Computed values

compound & symmetry & theory & remark & result \\
\hline
V₂MoO₈ & C2/m, No. 12 & r2SCAN meta-GGA & - & hole mass (along c) 1.0 m_e; hole mass (along b) 6.1 m_e \\
AgVBr6 & R-3 & r²SCAN+rVV10 shifted to the HSE06 gap & - & refractive index at long wavelengths 3.95; electronic permittivity 15.6; refractive index at 589 nm 1.58; birefringence at long wavelengths 0.339; birefringence at 589 nm 0.579; onset of direct absorption at 1 per μm 0.90 eV \\
MgNiO₂ & P4/mmm, No. 123 & r²SCAN+U & - & volume 9.2 Å³ per atom \\
Ca₆As₂PCl₃ & C2/m, No. 12 & r²SCAN+rVV10 shifted to the HSE06 gap & - & calculated onset above band gap 0.17 eV; onset of direct absorption at 10 per μm 2.62 eV; direct absorption at 589 nm 0.00 per μm; efficiency of an ideal solar cell 0.5 μm thick by direct absorption 15.4 % \\
Tl₃Cu₂ZnF₉ & P3̄m1, No. 164 & r2SCAN meta-GGA & - & net magnetic moment 0.13 μB per atom \\
C4H10BClN2O & P-1 & r²SCAN+rVV10 & - & distance to the next valence band 0.04 eV \\
Ti₂Pd₅Cu & I4/mmm, No. 139 & r2SCAN meta-GGA & - & mean interband ε2 from 800 to 2500 nm 29 \\
V₆FePt & Pm3̄, No. 200 & r2SCAN meta-GGA & - & states at the Fermi level 0.65 per eV per atom \\
rhombohedral nickel carbide & - & r2SCAN meta-GGA & metallic, and in good metals electrons carry most of the heat & electronic thermal conductivity by Wiedemann Franz at 300 K 26 W/(m K); bulk over shear modulus 3.04; longitudinal sound speed 6.19 km/s; transverse sound speed 2.96 km/s; mean sound speed 3.33 km/s; Debye temperature 466 K; minimum lattice thermal conductivity 1.5 W/(m K) \\
SrPuN₂ & R3̄m, No. 166 & r2SCAN meta-GGA & - & mean electron effective mass 0.79 electron masses \\
AlTa₃(PO₄)₆ & R3, No. 146 & r2SCAN meta-GGA & - & nearest neighbours (P–O) 1.48 Å; nearest neighbours (Al–O) 1.87 Å; nearest neighbours (Ta–O) 1.94 Å \\
Ge₂AsS₂ & C2/m, No. 12 & r²SCAN+rVV10 & - & states at the Fermi level 0.18 per eV per atom \\